Computed values

PBE+D3(BJ) gives trigonal ordered InTe0.375Se0.375S0.25 (P3m1, No. 156) ([1-100], [0001] shear strain component = +4.5%) a strain energy of 1.611 meV per atom and a shear component of the stress tensor of 0.312 GPa.

PBE+D3(BJ) predicts that MoSSe (P-6m2) (P-6m2 order with 30% unlike pairs) has a unit-cell parameter a of 3.210 Å, a cell parameter along the c axis of 12.40 Å, a ρ_calc of 6.211 g/cc and an avg. NN distance r_NN of 2.464 Å.

DFT (PBEsol) predicts that orthorhombic Sb2S (Cmce, No. 64) (4 GPa) has a cell volume per atom of 22.9 Å3/atom.

DFT (PBE) gives LaSc2AlO6 (R32) a ρ_calc of 4.623 g/cc, an avg. NN distance r_NN of 1.968 Å, a unit-cell parameter a of 5.500 Å, a cell parameter along the c axis of 14.47 Å and a mean bond length between the Al site and its 3 nearest neighbours of 1.795 Å.